DFT results

crystal, method, remark, "kex per path, adatom ↔ surface atom (T = 25 °C) [s⁻¹]", "kex per path, adatom ↔ surface atom (T = 100 °C) [s⁻¹]", "kex per path, adatom ↔ surface atom (T = 250 °C) [s⁻¹]", "kex per path, adatom ↔ surface atom (T = 400 °C) [s⁻¹]"
single Co adatom on the Cu(111) surface alloy with 25 at.% Ge in the outermost layer, transition-state theory on RPBE with r²SCAN+rVV10's prefactor, "not checked against measurements; the added element's arrangement is assumed; the prefactor is assumed, and may be tenfold off", 3.1e+06, 4.6e+07, 1e+09, 5.5e+09